Calculated properties

According to rev-vdW-DF2, the C₂H₂ adsorbate on the Al/Ni-terminated NiAl(110) facet (remark: this method missed its lab check) has an adsorption energy, with more negative values meaning stronger binding of -2.15 eV and a formation energy (reference species: CH₄(g), H₂(g)) of 2.35 eV. At the rev-vdW-DF2 level, the CH₃NH₂ adsorbate on the Hf/N-terminated HfN(100) facet (remark: this method missed its lab check; the program warned about an electronic state) shows an adsorption energy, with more negative values meaning stronger binding of -1.21 eV and an energy of formation from CH₄(g), NH₃(g) and H₂(g) of -0.17 eV. According to ωB97M-V//r²SCAN+rVV10, AlCl₃ adsorbate on Ge(110) with a complete Ge–H termination layer (coverage 0.74 per nm², intact) (remark: not checked against measurements; counts from the monomer, though the vapour can be largely dimers) has an Ead (negative values indicate attraction to the surface) of -0.74 eV. According to vdW-DF2, atomic F adsorbed on bare Ru(0001) (coverage 0.99 per nm²) (remark: the same calculation in r2SCAN+rVV10 missed its lab check) has an Ead (negative values indicate attraction to the surface) of -4.03 eV and an Ead referenced to 0.5 F₂ of -3.11 eV.